DFT results

Task: estimate the r²SCAN+rVV10 result for the etch step (*NH)2(*O)SiF + H(g) → (*NH)(*O)SiHF + *NH• (H• breaking the Si-N back bond, from the Si side; NH in place of two of the site's O neighbours) on hydroxylated low-cristobalite SiO2(101) with 4.9 non-geminal silanols per nm² (A = 1.63 nm² per surface cell).
Answer: Bader charge of the reacting Si atom at the transition state 3.20 e, Bader charge of the reacting N atom at the transition state -1.23 e and Bader charge of the reacting H atom at the transition state -0.67 e

Task: estimate the r²SCAN+rVV10 result for the etch step (*N)2(*NH)Si(SH) + HF(g) → (*N)2(*NH)SiF + H2S(g) (HF replacing SH) on β-Si3N4(0001) with 6.0 NH2 and 6.0 NH per nm² (1.50 nm² cell) (remark: charges from the smooth valence density).
Answer: Bader charge of the reacting Si atom at the transition state 2.99 e, Bader charge of the reacting S atom at the transition state -0.03 e, Bader charge of the reacting F atom at the transition state -0.84 e and Bader charge of the reacting H atom at the transition state 0.06 e